Computed values

HSE06 ΔSCF on r2SCAN+rVV10 geometries gives a Si atom (in a molecule with no bond to the surface; bonded to 3 O and C) of intact adsorbed (3-aminopropyl)triethoxysilane on amorphous SiO2 with a surface OH density of 4.1 nm⁻² (at a coverage of 0.69/nm²) (remark: its lab check passed, but had no case like this; one small patch, and a learned potential made the glass; the surface is metastable, as it has a lower form) a Si 2p3/2 binding energy (referenced to the vacuum level of the adsorbate-free surface, calibrated to one measured line) of 107.65 eV and a ΔBE(Si 2p3/2) vs. the substrate peak of -1.26 eV.

r2SCAN ΔSCF on r2SCAN+rVV10 geometries predicts that a surface Si atom (bonded to 3 Si, and to C of the adsorbate; 0.5 Å below the adsorbate-free surface's top heavy atom) beside intact adsorbed W(CO)6 on p(2×2) asymmetric-dimer reconstruction of clean Si(100) (at a coverage of 0.85/nm²) (remark: its lab check passed, but had no case like this; at best metastable, as a reacted form is lower) has a Si 2p3/2 binding energy (referenced to the vacuum level of the adsorbate-free surface, calibrated to one measured line) of 104.28 eV, a ΔBE(Si 2p3/2) vs. the substrate peak of 0.04 eV, an initial-state contribution to the Si 2p3/2 core-level shift relative to the substrate peak of -0.02 eV and a final-state contribution to the Si 2p3/2 core-level shift relative to the substrate peak of 0.06 eV.